Simulation summary

PBE+D3(BJ) predicts that monoclinic hafnium platinum sulfide HfPt2S6 (No. 12) has a formation energy from the elements of -0.8 eV atom⁻¹. PET-OMAD-S (machine-learned potential) gives C54 TiGe2 (No. 70) (+3% shear, axes [001] and [010]) an energy difference ΔE with respect to the unstrained lattice of 2.789 meV per atom and a stress in shear of 1.963 GPa. PET-OMat-S (machine-learned potential) predicts that trigonal MgHg5Se3Te3 (No. 156) has an incompressibility of 36 GPa. DFT (LDA) predicts that tetragonal lanthanum iridium germanide LaIrGe3 (No. 107) ((001) in-plane biaxial strain of +2%) has a V/N of 20 Å^3/atom.